At the the study of adsorption in the RPA (on RPBE's orbitals and r2SCAN's structures) level, a (001)-oriented surface of MgCa3Te4 (Cmmm) (sites: 1) shows an E_ads^RPA(H2O) of -1.15 eV.